Computed values

formula  space group  theory  result
ZnPb4S3Se2  No. 160  HSE06  wavenumber of the lowest-lying optical phonon at the Brillouin zone centre (negative if imaginary) -39.54 cm^-1
Si5Ge3Sn2  No. 160  HSE06  mean atomic volume 23.6 Å³/atom
TiIrBi  F-43m  RPA@r2SCAN  ΔHf -0.51 eV atom⁻¹
Ti3W5  No. 115  PBEsol  bulk modulus B 235 GPa